Relaxed structures from a DFT study of these cases:
- (1,3-cyclohexadiene)(p-cymene)ruthenium adsorbed on amorphous Ta2O5 with 4.7 OH per nm²
- the reaction O-H* + Ru(cymene)(chd) → O-Ru(cymene)(chd·H)* (Ru(cymene)(chd) = (1,3-cyclohexadiene)(p-cymene)ruthenium) on amorphous Ta2O5 with 4.7 OH per nm²
- the reaction O-H* + Ru(cymene)(chd) → O-Ru(chd)(cymene·H)* (Ru(cymene)(chd) = (1,3-cyclohexadiene)(p-cymene)ruthenium) on amorphous Ta2O5 with 4.7 OH per nm²
- the reaction Ru(cymene)(chd) → Ru(cymene)* + chd (Ru(cymene)(chd) = (1,3-cyclohexadiene)(p-cymene)ruthenium) on amorphous Ta2O5 with 4.7 OH per nm²

They can include metastable forms and reference structures, such as a clean host or a free molecule. Learned potentials proposed many of the starting structures, and made any amorphous part.

A slab (C16H34O66RuTa24), relaxed in r2SCAN+rVV10 with the first 49 atoms held:
141
Lattice="11.1278 0 0 -0.443 11.4116 0 0 0 35" pbc="T T F"
H 3.724 9.519 6
H 2.882 7.387 6.176
O 2.842 9.295 6.318
O 2.924 6.495 6.567
H 0.595 9.244 6.573
H 1.854 0.684 7.546
O 0.745 9.534 7.479
H 6.773 5.905 7.679
O 9.882 7.999 7.74
O 7.698 6.181 7.752
O 4.599 10.292 7.785
O 2.536 0.328 8.125
O 4.84 5.154 8.054
Ta 2.679 9.712 8.248
Ta 3.183 6.081 8.387
O 7.596 0.341 8.471
O 9.711 10.951 8.577
H 5.228 4.592 8.747
O 1.61 5.16 8.701
O 10.525 2.332 8.774
O 10.202 5.142 8.752
Ta 9.133 6.652 8.841
O 3.209 7.957 8.753
Ta 5.841 0.005 9.033
O 1.934 2.64 8.963
Ta 10.502 9.309 9.037
O 4.866 1.625 9.154
Ta 9.224 1.087 9.33
Ta 0.372 3.85 9.551
O 7.918 2.576 9.663
O 1.227 9.526 9.707
Ta 3.028 1.444 9.814
O 8.508 8.423 9.819
O 3.427 10.754 9.916
O -0.254 7.551 10.128
O 3.652 5.792 10.381
O 8.093 5.994 10.474
O 5.946 4.169 10.618
O 5.814 10.594 10.649
Ta 7.89 4.029 10.814
O 9.86 3.814 10.904
O 9.649 0.663 11.041
O 5.704 8.032 10.97
O 10.435 9.963 11.014
O 1.763 1.004 11.234
O 3.557 2.826 11.165
O 1.224 3.877 11.188
Ta 7.494 7.897 11.373
O 2.809 8.551 11.393
Ta 0.811 8.426 11.545
Ta 4.329 4.613 11.553
Ta 4.377 9.512 11.609
Ta -0.216 11.405 12.22
O 1.226 6.759 12.403
O 7.716 9.408 12.457
O 3.751 11.191 12.515
O -0.044 2.032 12.555
O 8.01 3.514 12.587
Ta 1.951 2.713 12.714
O 10.212 8.102 12.713
O 0.992 9.987 12.726
O 5.374 5.512 12.897
Ta 10.047 3.598 12.97
O 2.924 4.586 12.951
O 9.97 5.438 12.98
O 7.699 6.824 12.997
O 4.824 8.993 13.342
O 3.56 2.259 13.674
O 9.677 11.123 13.692
O 1.599 0.867 13.778
O 0.794 3.923 13.842
Ta 1.755 5.836 14.015
Ta 3.44 0.349 14.079
Ta 9.663 7.014 14.074
O 3.087 7.142 14.205
Ta 8.183 10.149 14.166
O 6.613 11.199 14.227
Ta 6.486 5.971 14.334
O 9.401 3.19 14.74
O 0.161 6.674 14.914
O 8.661 8.485 14.957
O 2.888 10.037 15.009
O 8.341 5.689 15.149
Ta 4.017 8.516 15.138
O 6.276 4.351 15.326
O 5.695 7.291 15.274
O 4.767 0.774 15.475
O 2.358 5.271 15.808
Ta 8.029 3.792 15.87
Ta 6.495 0.348 16.031
H 10.244 1.15 16.089
O 7.327 2.043 16.105
O 7.978 10.791 16.145
O 5.371 9.704 16.208
H 1.95 4.555 16.303
H 1.537 1.523 16.629
H 6.046 9.134 16.598
H 2.971 6.846 16.729
O 3.338 7.753 16.747
H 10.604 8.902 16.657
H 8.603 10.706 16.885
H 1.721 9.887 16.984
C 10.576 1.419 17.083
C 0.809 1.699 17.42
H 8.345 8.489 17.476
O 8.548 4.186 17.632
C -0.24 9.271 17.636
H 0.876 3.817 17.791
C 1.046 9.819 17.826
O 6.383 0.252 17.95
H 8.65 1.168 18.161
C 9.699 1.437 18.221
H 8.998 3.531 18.189
C 1.112 2.881 18.322
H 3.222 11.141 18.31
H 5.592 10.916 18.441
C 8.606 8.584 18.531
Ru -0.377 11.368 18.491
H 2.179 2.918 18.553
C 9.952 9.227 18.7
H 3.788 8.804 18.857
H 8.618 7.576 18.954
H 7.829 9.152 19.048
C 1.479 10.276 19.107
C 2.9 10.755 19.285
C 10.365 1.698 19.468
C 0.268 2.8 19.599
C 3.782 9.553 19.651
H 10.914 3.766 19.812
H 4.811 9.868 19.862
C 10.355 9.757 19.952
H 2.791 1.269 20.117
C 0.551 10.236 20.164
C 3.497 0.461 20.31
H 4.508 0.869 20.266
H 9.773 1.521 20.364
H 0.9 2.588 20.466
H 3.413 9.082 20.566
H 9.643 9.785 20.769
H 0.817 10.631 21.136
H 3.333 0.097 21.328

A slab (C16H34O66RuTa24), relaxed in r2SCAN+rVV10 with the first 49 atoms held:
141
Lattice="11.1278 0 0 -0.443 11.4116 0 0 0 35" pbc="T T F"
H 3.724 9.519 6
H 2.882 7.387 6.176
O 2.842 9.295 6.318
O 2.924 6.495 6.567
H 0.595 9.244 6.573
H 1.854 0.684 7.546
O 0.745 9.534 7.479
H 6.773 5.905 7.679
O 9.882 7.999 7.74
O 7.698 6.181 7.752
O 4.599 10.292 7.785
O 2.536 0.328 8.125
O 4.84 5.154 8.054
Ta 2.679 9.712 8.248
Ta 3.183 6.081 8.387
O 7.596 0.341 8.471
O 9.711 10.951 8.577
H 5.228 4.592 8.747
O 1.61 5.16 8.701
O 10.525 2.332 8.774
O 10.202 5.142 8.752
Ta 9.133 6.652 8.841
O 3.209 7.957 8.753
Ta 5.841 0.005 9.033
O 1.934 2.64 8.963
Ta 10.502 9.309 9.037
O 4.866 1.625 9.154
Ta 9.224 1.087 9.33
Ta 0.372 3.85 9.551
O 7.918 2.576 9.663
O 1.227 9.526 9.707
Ta 3.028 1.444 9.814
O 8.508 8.423 9.819
O 3.427 10.754 9.916
O -0.254 7.551 10.128
O 3.652 5.792 10.381
O 8.093 5.994 10.474
O 5.946 4.169 10.618
O 5.814 10.594 10.649
Ta 7.89 4.029 10.814
O 9.86 3.814 10.904
O 9.649 0.663 11.041
O 5.704 8.032 10.97
O 10.435 9.963 11.014
O 1.763 1.004 11.234
O 3.557 2.826 11.165
O 1.224 3.877 11.188
Ta 7.494 7.897 11.373
O 2.809 8.551 11.393
Ta 0.81 8.427 11.543
Ta 4.328 4.614 11.553
Ta 4.381 9.508 11.611
Ta -0.215 11.401 12.223
O 1.214 6.759 12.401
O 7.701 9.404 12.468
O 3.782 11.205 12.508
O -0.037 2.026 12.565
O 8.01 3.507 12.585
Ta 1.957 2.712 12.713
O 10.192 8.092 12.698
O 0.979 9.974 12.737
O 5.368 5.525 12.888
Ta 10.044 3.592 12.969
O 2.92 4.592 12.951
O 9.961 5.429 12.999
O 7.692 6.816 12.997
O 4.824 8.986 13.341
O 3.575 2.281 13.679
O 9.675 11.123 13.688
O 1.635 0.861 13.765
O 0.793 3.92 13.839
Ta 1.746 5.84 14.011
Ta 3.488 0.371 14.076
Ta 9.647 7.024 14.073
O 3.085 7.132 14.203
Ta 8.173 10.161 14.173
O 6.636 11.246 14.25
Ta 6.481 5.963 14.33
O 9.403 3.17 14.743
O 0.151 6.691 14.908
O 8.639 8.483 14.947
O 2.901 10.05 14.983
Ta 4.004 8.518 15.142
O 8.33 5.68 15.165
O 6.271 4.299 15.263
O 5.67 7.26 15.282
O 4.8 0.779 15.489
O 2.3 5.283 15.829
H 0.732 10.833 15.765
H 0.139 2.243 15.917
Ta 8.01 3.773 15.853
Ta 6.509 0.331 16.088
O 7.351 2.033 16.187
O 5.369 9.691 16.196
O 7.958 10.76 16.172
H 1.8 4.633 16.33
H 1.763 1.894 16.506
H 2.943 6.85 16.721
O 3.304 7.76 16.737
H 0.056 8.658 16.685
H 6.002 9.123 16.655
C 0.133 10.816 16.665
C 0.71 1.941 16.798
H 8.476 10.459 16.932
C -0.28 9.561 17.18
C 0.235 0.618 17.318
H 8.082 7.866 17.267
H 10.395 6.749 17.484
H 0.603 2.713 17.564
O 8.527 4.177 17.626
H 3.417 10.135 17.941
O 6.33 0.225 17.988
H 8.367 3.6 18.379
C 8.078 7.941 18.359
C 10.038 9.477 18.354
C 10.606 0.529 18.514
H 5.339 11.057 18.526
C 10.393 6.969 18.555
H 7.419 8.764 18.656
H 7.662 7.013 18.756
Ru 0.787 10.648 18.778
H 3.386 1.056 18.93
H 0.294 7.149 18.868
C 9.506 8.164 18.883
C 2.877 10.268 18.872
H 2.265 8.236 19.031
C 9.703 10.684 19.014
H 10.395 1.432 19.076
H 10.019 6.078 19.062
C 3.036 0.148 19.411
C 2.21 9.193 19.541
H 9.119 10.648 19.927
H 9.455 8.265 19.973
C 2.144 0.12 20.534
H 1.759 1.084 20.86
C 2.173 9.129 21.053
H 1.388 8.43 21.357
H 3.116 8.71 21.433
C 1.913 10.52 21.643
H 1.03 10.506 22.287
H 2.75 10.837 22.281

A slab (C16H34O66RuTa24), relaxed in r2SCAN+rVV10 with the first 49 atoms held:
141
Lattice="11.1278 0 0 -0.443 11.4116 0 0 0 35" pbc="T T F"
H 3.724 9.519 6
H 2.882 7.387 6.176
O 2.842 9.295 6.318
O 2.924 6.495 6.567
H 0.595 9.244 6.573
H 1.854 0.684 7.546
O 0.745 9.534 7.479
H 6.773 5.905 7.679
O 9.882 7.999 7.74
O 7.698 6.181 7.752
O 4.599 10.292 7.785
O 2.536 0.328 8.125
O 4.84 5.154 8.054
Ta 2.679 9.712 8.248
Ta 3.183 6.081 8.387
O 7.596 0.341 8.471
O 9.711 10.951 8.577
H 5.228 4.592 8.747
O 1.61 5.16 8.701
O 10.525 2.332 8.774
O 10.202 5.142 8.752
Ta 9.133 6.652 8.841
O 3.209 7.957 8.753
Ta 5.841 0.005 9.033
O 1.934 2.64 8.963
Ta 10.502 9.309 9.037
O 4.866 1.625 9.154
Ta 9.224 1.087 9.33
Ta 0.372 3.85 9.551
O 7.918 2.576 9.663
O 1.227 9.526 9.707
Ta 3.028 1.444 9.814
O 8.508 8.423 9.819
O 3.427 10.754 9.916
O -0.254 7.551 10.128
O 3.652 5.792 10.381
O 8.093 5.994 10.474
O 5.946 4.169 10.618
O 5.814 10.594 10.649
Ta 7.89 4.029 10.814
O 9.86 3.814 10.904
O 9.649 0.663 11.041
O 5.704 8.032 10.97
O 10.435 9.963 11.014
O 1.763 1.004 11.234
O 3.557 2.826 11.165
O 1.224 3.877 11.188
Ta 7.494 7.897 11.373
O 2.809 8.551 11.393
Ta 4.329 4.609 11.548
Ta 0.813 8.425 11.543
Ta 4.376 9.52 11.607
Ta -0.203 11.406 12.213
O 1.21 6.742 12.373
O 7.719 9.413 12.449
O 3.755 11.221 12.499
O -0.05 2.037 12.568
O 8.005 3.5 12.584
Ta 1.941 2.726 12.721
O 10.217 8.104 12.732
O 0.998 9.988 12.72
O 2.916 4.601 12.938
O 5.374 5.497 12.898
Ta 10.027 3.596 12.987
O 9.943 5.435 12.983
O 7.689 6.833 13.004
O 4.837 9.036 13.339
O 3.559 2.301 13.698
O 9.716 11.115 13.7
O 1.62 0.882 13.772
O 0.786 3.935 13.846
Ta 1.77 5.857 13.996
Ta 3.473 0.385 14.074
Ta 9.657 7.012 14.087
O 3.033 7.246 14.143
Ta 8.212 10.149 14.146
O 6.716 11.29 14.226
Ta 6.478 5.966 14.335
O 9.382 3.214 14.772
O 0.16 6.632 14.917
O 8.662 8.483 14.967
O 2.878 10.093 15.02
Ta 3.978 8.559 15.128
O 8.326 5.699 15.159
O 6.273 4.321 15.316
O 5.637 7.262 15.256
O 4.836 0.781 15.447
O 2.49 5.332 15.734
Ta 8.005 3.802 15.914
Ta 6.545 0.343 16.046
O 5.408 9.697 16.131
O 7.372 2.028 16.197
O 8.008 10.739 16.15
H 0.291 1.946 16.322
H 0.219 4.415 16.299
H 2.299 4.604 16.353
H 6.076 9.091 16.476
H -0.426 11.185 16.463
H 4.133 2.996 16.59
H 2.994 6.853 16.653
O 3.313 7.779 16.73
H 8.401 10.29 16.904
H 1.272 11.374 16.9
C 0.26 3.897 17.25
C 0.267 2.477 17.266
C 0.307 11.007 17.254
H 0.401 9.927 17.389
H 0.63 6.538 17.506
C 3.956 3.038 17.66
O 8.364 4.267 17.691
H 3.996 5.226 17.85
O 6.436 0.131 17.952
H 3.535 0.957 17.956
H 9.175 4.117 18.196
H 9.307 0.184 18.421
C 3.881 4.276 18.36
C 0.162 6.156 18.413
H 10.251 6.503 18.418
H 5.563 10.814 18.404
C 0.324 1.775 18.494
C 3.669 1.901 18.481
Ru 1.994 3.264 18.505
C 0.222 4.658 18.453
C 0.35 0.264 18.564
H 9.614 10.093 19.025
C 9.662 11.186 19.046
H 0.665 6.591 19.278
H 0.65 11.407 19.324
C 0.305 2.521 19.708
C 0.261 3.939 19.677
C 3.526 4.149 19.739
H 5.331 1.456 19.76
C 4.287 1.774 19.86
H 9.899 0.096 20.068
H 3.266 5.075 20.249
H 3.769 0.983 20.41
C 4.189 3.106 20.613
H 0.305 4.492 20.609
H 0.357 2.003 20.658
H 5.184 3.457 20.918
H 3.61 2.989 21.533

A slab (C16H34O66RuTa24), relaxed in r2SCAN+rVV10 with the first 49 atoms held:
141
Lattice="11.1278 0 0 -0.443 11.4116 0 0 0 35" pbc="T T F"
H 3.724 9.519 6
H 2.882 7.387 6.176
O 2.842 9.295 6.318
O 2.924 6.495 6.567
H 0.595 9.244 6.573
H 1.854 0.684 7.546
O 0.745 9.534 7.479
H 6.773 5.905 7.679
O 9.882 7.999 7.74
O 7.698 6.181 7.752
O 4.599 10.292 7.785
O 2.536 0.328 8.125
O 4.84 5.154 8.054
Ta 2.679 9.712 8.248
Ta 3.183 6.081 8.387
O 7.596 0.341 8.471
O 9.711 10.951 8.577
H 5.228 4.592 8.747
O 1.61 5.16 8.701
O 10.525 2.332 8.774
O 10.202 5.142 8.752
Ta 9.133 6.652 8.841
O 3.209 7.957 8.753
Ta 5.841 0.005 9.033
O 1.934 2.64 8.963
Ta 10.502 9.309 9.037
O 4.866 1.625 9.154
Ta 9.224 1.087 9.33
Ta 0.372 3.85 9.551
O 7.918 2.576 9.663
O 1.227 9.526 9.707
Ta 3.028 1.444 9.814
O 8.508 8.423 9.819
O 3.427 10.754 9.916
O -0.254 7.551 10.128
O 3.652 5.792 10.381
O 8.093 5.994 10.474
O 5.946 4.169 10.618
O 5.814 10.594 10.649
Ta 7.89 4.029 10.814
O 9.86 3.814 10.904
O 9.649 0.663 11.041
O 5.704 8.032 10.97
O 10.435 9.963 11.014
O 1.763 1.004 11.234
O 3.557 2.826 11.165
O 1.224 3.877 11.188
Ta 7.494 7.897 11.373
O 2.809 8.551 11.393
Ta 4.322 4.616 11.557
Ta 0.807 8.414 11.561
Ta 4.372 9.523 11.604
Ta -0.21 11.404 12.208
O -0.05 2.032 12.546
O 1.249 6.79 12.47
O 7.705 9.411 12.459
O 3.747 11.187 12.532
O 8.007 3.51 12.591
Ta 1.958 2.701 12.707
O 10.192 8.086 12.712
O 0.989 9.978 12.723
O 5.363 5.538 12.876
Ta 10.026 3.578 12.982
O 2.918 4.583 12.958
O 9.985 5.418 12.999
O 7.694 6.819 12.991
O 4.861 9.02 13.345
O 1.601 0.865 13.739
O 3.556 2.257 13.691
O 9.713 11.103 13.698
O 0.791 3.891 13.854
Ta 3.435 0.341 14.104
Ta 1.691 5.763 14.064
Ta 9.637 7.009 14.085
Ta 8.2 10.156 14.154
O 6.717 11.318 14.229
Ta 6.481 5.954 14.321
O 3.047 7.127 14.278
O 9.403 3.161 14.765
O 0.124 6.66 14.937
O 8.645 8.481 14.959
O 2.878 10.005 14.957
O 8.32 5.673 15.137
Ta 4.012 8.487 15.077
O 6.262 4.293 15.243
O 5.657 7.235 15.284
O 4.788 0.739 15.481
H 0.423 0.164 15.777
O 2.272 5.221 15.813
Ta 7.994 3.76 15.858
Ta 6.505 0.298 16.044
O 5.409 9.711 16.137
O 7.335 2.013 16.157
O 8.035 10.771 16.151
H 1.416 2.382 16.322
H 2.69 5.831 16.436
H 4.144 3.196 16.48
H 0.997 8.608 16.517
H 10.515 9.309 16.542
C 1.087 0.254 16.628
H 5.922 9.168 16.745
O 3.408 7.896 16.84
C 1.667 1.516 16.928
H 8.428 10.311 16.898
C 0.306 9.201 17.12
C 0.9 10.533 17.444
C 4.32 3.326 17.548
O 8.411 4.224 17.62
H 3.367 8.463 17.614
H 4.671 4.35 17.707
H 9.12 1.53 17.814
H 5.117 2.642 17.854
O 6.49 0.134 17.968
H 2.294 3.778 18.033
H 0.085 8.63 18.024
C 2.51 1.692 18.068
H 8.924 3.731 18.282
C 3.057 3.068 18.371
H 7.11 0.561 18.566
H 10.721 3.415 18.58
C 1.712 10.724 18.588
Ru 0.547 0.818 18.695
C 9.689 1.504 18.739
C 2.757 0.571 18.886
C 10.535 2.562 19.236
H 8.826 10.806 19.235
H 1.851 9.898 19.278
C 9.783 0.309 19.52
H 3.36 0.67 19.779
C 3.319 3.304 19.854
H 3.562 4.355 20.024
H 4.17 2.716 20.206
H 2.448 3.045 20.459
C 10.728 0.379 20.596
C 10.532 2.869 20.723
H 0.174 3.612 20.943
H 9.577 3.327 21.014
H 10.528 10.844 21.073
C 10.775 1.58 21.517
H 0.628 1.61 21.998
H 10.039 1.472 22.326

A slab (C16H34O66RuTa24), relaxed in r2SCAN+rVV10 with the first 49 atoms held:
141
Lattice="11.1278 0 0 -0.443 11.4116 0 0 0 35" pbc="T T F"
H 3.724 9.519 6
H 2.882 7.387 6.176
O 2.842 9.295 6.318
O 2.924 6.495 6.567
H 0.595 9.244 6.573
H 1.854 0.684 7.546
O 0.745 9.534 7.479
H 6.773 5.905 7.679
O 9.882 7.999 7.74
O 7.698 6.181 7.752
O 4.599 10.292 7.785
O 2.536 0.328 8.125
O 4.84 5.154 8.054
Ta 2.679 9.712 8.248
Ta 3.183 6.081 8.387
O 7.596 0.341 8.471
O 9.711 10.951 8.577
H 5.228 4.592 8.747
O 1.61 5.16 8.701
O 10.525 2.332 8.774
O 10.202 5.142 8.752
Ta 9.133 6.652 8.841
O 3.209 7.957 8.753
Ta 5.841 0.005 9.033
O 1.934 2.64 8.963
Ta 10.502 9.309 9.037
O 4.866 1.625 9.154
Ta 9.224 1.087 9.33
Ta 0.372 3.85 9.551
O 7.918 2.576 9.663
O 1.227 9.526 9.707
Ta 3.028 1.444 9.814
O 8.508 8.423 9.819
O 3.427 10.754 9.916
O -0.254 7.551 10.128
O 3.652 5.792 10.381
O 8.093 5.994 10.474
O 5.946 4.169 10.618
O 5.814 10.594 10.649
Ta 7.89 4.029 10.814
O 9.86 3.814 10.904
O 9.649 0.663 11.041
O 5.704 8.032 10.97
O 10.435 9.963 11.014
O 1.763 1.004 11.234
O 3.557 2.826 11.165
O 1.224 3.877 11.188
Ta 7.494 7.897 11.373
O 2.809 8.551 11.393
Ta 4.327 4.61 11.55
Ta 0.812 8.426 11.546
Ta 4.378 9.515 11.603
Ta -0.211 11.407 12.215
O 1.214 6.751 12.392
O 7.716 9.409 12.46
O 3.752 11.213 12.493
O -0.052 2.039 12.558
O 8.01 3.51 12.591
Ta 1.942 2.718 12.717
O 10.215 8.105 12.73
O 0.999 9.99 12.718
O 2.921 4.591 12.948
O 5.375 5.501 12.893
Ta 10.036 3.601 12.982
O 9.959 5.439 12.98
O 7.695 6.831 12.998
O 4.841 9.029 13.336
O 3.545 2.277 13.705
O 9.702 11.112 13.696
O 1.603 0.872 13.76
O 0.789 3.929 13.844
Ta 1.759 5.844 14.008
Ta 3.45 0.351 14.064
Ta 9.659 7.016 14.089
O 3.069 7.196 14.146
Ta 8.201 10.149 14.159
O 6.702 11.28 14.237
Ta 6.483 5.966 14.328
O 9.403 3.206 14.777
O 0.158 6.643 14.92
O 8.659 8.482 14.973
O 2.87 10.055 14.999
O 8.329 5.688 15.137
Ta 3.989 8.533 15.119
O 6.266 4.336 15.325
O 5.661 7.267 15.263
O 4.817 0.758 15.427
O 2.436 5.33 15.764
Ta 8.012 3.792 15.889
Ta 6.519 0.344 16.052
O 5.391 9.694 16.146
O 7.342 2.034 16.182
H 3.454 2.871 16.233
O 7.986 10.746 16.177
H 1.661 1.118 16.414
H 2.168 4.702 16.456
H 6.055 9.093 16.506
H 3.012 6.829 16.644
O 3.328 7.757 16.727
H 0.124 4.517 16.946
H 8.372 10.287 16.927
H 2.261 11.293 17.149
C 3.51 2.854 17.316
C 2.08 0.756 17.358
H 4.643 4.682 17.386
O 8.445 4.256 17.643
O 6.326 0.188 17.957
H 1.245 0.421 17.976
C 2.864 1.828 18.047
C 4.211 3.888 17.98
C 0.311 4.505 18.018
H 9.32 4.242 18.07
H 1.365 6.433 18.116
H 10.795 2.48 18.398
H 5.453 10.881 18.425
H 5.853 6.172 18.506
C 0.997 5.576 18.669
Ru 2.123 3.765 18.837
C 0.006 3.393 18.888
H 4.221 6.664 18.971
C 4.282 3.925 19.392
C 5.176 6.302 19.356
C 2.998 1.824 19.469
H 6.994 4.222 19.698
H 2.498 1.055 20.046
H 5.607 7.075 19.996
C 3.691 2.852 20.126
C 5.024 5.006 20.143
C 1.253 5.336 20.054
H 9.477 3.803 20.236
C 10.563 3.625 20.276
H 1.94 6.029 20.537
C 6.394 4.469 20.577
H 10.69 2.709 20.858
C 0.155 4.799 20.953
H 4.437 5.219 21.045
H 3.728 2.87 21.209
H 6.298 3.568 21.185
H 6.934 5.22 21.158
H 10.575 5.603 21.194
H 0.592 4.483 21.903

A slab (C16H34O66RuTa24), relaxed in r2SCAN+rVV10 with the first 49 atoms held:
141
Lattice="11.1278 0 0 -0.443 11.4116 0 0 0 35" pbc="T T F"
H 3.724 9.519 6
H 2.882 7.387 6.176
O 2.842 9.295 6.318
O 2.924 6.495 6.567
H 0.595 9.244 6.573
H 1.854 0.684 7.546
O 0.745 9.534 7.479
H 6.773 5.905 7.679
O 9.882 7.999 7.74
O 7.698 6.181 7.752
O 4.599 10.292 7.785
O 2.536 0.328 8.125
O 4.84 5.154 8.054
Ta 2.679 9.712 8.248
Ta 3.183 6.081 8.387
O 7.596 0.341 8.471
O 9.711 10.951 8.577
H 5.228 4.592 8.747
O 1.61 5.16 8.701
O 10.525 2.332 8.774
O 10.202 5.142 8.752
Ta 9.133 6.652 8.841
O 3.209 7.957 8.753
Ta 5.841 0.005 9.033
O 1.934 2.64 8.963
Ta 10.502 9.309 9.037
O 4.866 1.625 9.154
Ta 9.224 1.087 9.33
Ta 0.372 3.85 9.551
O 7.918 2.576 9.663
O 1.227 9.526 9.707
Ta 3.028 1.444 9.814
O 8.508 8.423 9.819
O 3.427 10.754 9.916
O -0.254 7.551 10.128
O 3.652 5.792 10.381
O 8.093 5.994 10.474
O 5.946 4.169 10.618
O 5.814 10.594 10.649
Ta 7.89 4.029 10.814
O 9.86 3.814 10.904
O 9.649 0.663 11.041
O 5.704 8.032 10.97
O 10.435 9.963 11.014
O 1.763 1.004 11.234
O 3.557 2.826 11.165
O 1.224 3.877 11.188
Ta 7.494 7.897 11.373
O 2.809 8.551 11.393
Ta 0.817 8.416 11.545
Ta 4.328 4.612 11.552
Ta 4.375 9.519 11.607
Ta -0.211 11.399 12.219
O 1.231 6.731 12.372
O 7.728 9.404 12.457
O 3.754 11.208 12.514
O -0.05 2.027 12.555
O 8.006 3.515 12.586
Ta 1.941 2.715 12.712
O 10.238 8.101 12.736
O 0.999 9.983 12.721
O 2.921 4.598 12.95
O 5.377 5.505 12.9
Ta 10.046 3.596 12.97
O 9.964 5.441 12.983
O 7.708 6.829 13
O 4.828 9.014 13.342
O 3.545 2.288 13.706
O 9.686 11.117 13.693
O 1.607 0.868 13.766
O 0.783 3.925 13.82
Ta 1.75 5.845 14.013
Ta 3.452 0.368 14.082
Ta 9.672 7.007 14.085
O 3.007 7.245 14.187
Ta 8.192 10.145 14.171
O 6.627 11.198 14.228
Ta 6.49 5.974 14.332
O 9.399 3.197 14.741
O 0.177 6.646 14.934
O 8.667 8.477 14.961
O 2.886 10.074 15.033
Ta 4.005 8.543 15.129
O 8.344 5.696 15.154
O 5.672 7.292 15.247
O 6.276 4.364 15.346
O 4.791 0.795 15.467
O 2.461 5.199 15.729
Ta 8.036 3.8 15.88
H 2.887 4.357 15.91
Ta 6.512 0.351 16.034
H 10.336 1.092 15.995
O 7.337 2.049 16.106
O 7.995 10.797 16.145
O 5.375 9.719 16.21
H 1.638 1.361 16.519
H 6.028 9.144 16.628
H 3.04 6.838 16.743
H 10.583 8.839 16.72
O 3.375 7.753 16.751
H 8.629 10.722 16.881
C 10.68 1.387 16.978
H 1.723 9.781 17.027
C 0.924 1.614 17.303
H 8.313 8.516 17.531
H 1.206 3.724 17.568
O 8.558 4.194 17.638
C -0.258 9.238 17.687
C 1.041 9.759 17.866
O 6.398 0.264 17.953
H 8.748 1.25 18.065
C 9.805 1.486 18.113
C 1.31 2.804 18.158
H 9.066 3.571 18.182
H 3.224 11.091 18.313
H 2.367 2.734 18.431
H 5.591 10.939 18.451
Ru -0.336 11.371 18.452
C 8.561 8.655 18.585
C 9.924 9.266 18.742
H 3.766 8.752 18.879
H 8.536 7.67 19.057
H 7.794 9.271 19.06
C 1.477 10.257 19.131
C 10.486 1.783 19.345
C 2.907 10.717 19.295
C 0.425 2.859 19.409
H -0.032 3.854 19.521
C 3.781 9.511 19.662
H 4.818 9.816 19.848
C 10.331 9.835 19.975
H 2.819 1.241 20.123
C 0.538 10.285 20.18
C 3.523 0.429 20.31
H 4.536 0.832 20.25
H 9.894 1.671 20.251
H 1.02 2.707 20.313
H 3.424 9.058 20.591
H 9.613 9.918 20.784
H 0.806 10.717 21.136
H 3.373 0.071 21.332

A slab (H12O66Ta24), relaxed in r2SCAN+rVV10 with the first 49 atoms held:
102
Lattice="11.1278 0 0 -0.443 11.4116 0 0 0 35" pbc="T T F"
H 3.724 9.519 6
H 2.882 7.387 6.176
O 2.842 9.295 6.318
O 2.924 6.495 6.567
H 0.595 9.244 6.573
H 1.854 0.684 7.546
O 0.745 9.534 7.479
H 6.773 5.905 7.679
O 9.882 7.999 7.74
O 7.698 6.181 7.752
O 4.599 10.292 7.785
O 2.536 0.328 8.125
O 4.84 5.154 8.054
Ta 2.679 9.712 8.248
Ta 3.183 6.081 8.387
O 7.596 0.341 8.471
O 9.711 10.951 8.577
H 5.228 4.592 8.747
O 1.61 5.16 8.701
O 10.525 2.332 8.774
O 10.202 5.142 8.752
Ta 9.133 6.652 8.841
O 3.209 7.957 8.753
Ta 5.841 0.005 9.033
O 1.934 2.64 8.963
Ta 10.502 9.309 9.037
O 4.866 1.625 9.154
Ta 9.224 1.087 9.33
Ta 0.372 3.85 9.551
O 7.918 2.576 9.663
O 1.227 9.526 9.707
Ta 3.028 1.444 9.814
O 8.508 8.423 9.819
O 3.427 10.754 9.916
O -0.254 7.551 10.128
O 3.652 5.792 10.381
O 8.093 5.994 10.474
O 5.946 4.169 10.618
O 5.814 10.594 10.649
Ta 7.89 4.029 10.814
O 9.86 3.814 10.904
O 9.649 0.663 11.041
O 5.704 8.032 10.97
O 10.435 9.963 11.014
O 1.763 1.004 11.234
O 3.557 2.826 11.165
O 1.224 3.877 11.188
Ta 7.494 7.897 11.373
O 2.809 8.551 11.393
Ta 0.819 8.412 11.547
Ta 4.325 4.612 11.551
Ta 4.375 9.522 11.608
Ta -0.199 11.398 12.212
O 1.229 6.727 12.371
O 7.719 9.408 12.463
O 3.765 11.228 12.503
O -0.049 2.026 12.56
O 8.002 3.508 12.584
Ta 1.94 2.724 12.714
O 10.238 8.097 12.749
O 1.005 9.981 12.715
O 2.917 4.611 12.944
O 5.374 5.516 12.89
Ta 10.037 3.59 12.976
O 9.938 5.436 13.001
O 7.702 6.837 13.009
O 4.826 9.031 13.343
O 3.553 2.318 13.715
O 9.717 11.103 13.697
O 1.633 0.877 13.757
O 0.774 3.932 13.811
Ta 1.741 5.848 14.023
Ta 3.481 0.396 14.076
Ta 9.663 7.011 14.1
O 2.968 7.284 14.198
Ta 8.21 10.156 14.158
O 6.726 11.315 14.239
Ta 6.479 5.973 14.327
O 9.394 3.181 14.752
O 0.169 6.62 14.943
O 8.66 8.483 14.97
O 2.891 10.118 15.036
Ta 3.974 8.567 15.134
O 8.325 5.697 15.17
O 5.623 7.261 15.247
O 6.27 4.319 15.289
O 4.847 0.813 15.451
O 2.495 5.166 15.697
H 3.104 4.43 15.799
Ta 8.02 3.797 15.874
Ta 6.541 0.355 16.057
O 5.426 9.719 16.124
O 7.373 2.055 16.237
O 8.015 10.758 16.17
H 6.076 9.114 16.5
H 3.054 6.911 16.822
O 3.376 7.826 16.784
H 8.408 10.302 16.918
O 8.539 4.253 17.627
O 6.376 0.181 17.964
H 8.578 3.667 18.387
H 5.5 10.872 18.425
